{"compound": "Ni2CuAgSn2", "space_group": "Amm2", "method": "GGA-PBEsol", "density of states within about 0.4 eV of the Fermi energy [states/eV per atom]": 0.510}
{"compound": "Hf3P(100) slab", "space_group": "I-4, tetragonal", "system": "10.6 Å film", "method": "GGA-PBEsol", "density of states within about 0.2 eV of the Fermi energy [states/eV per atom]": 0.856}